formula; space group; case; theory; result
rhombohedral K3Na3Nb8P5O35; #155; F substitutional on O (site 6 of 7), on 1 of 35 sublattice sites; PBEsol; substitution energy E_sub 0.73 eV
monoclinic ordered Na0.25Li0.75N3; #12; -; r2SCAN+D3(BJ); computed Eg 4.20 eV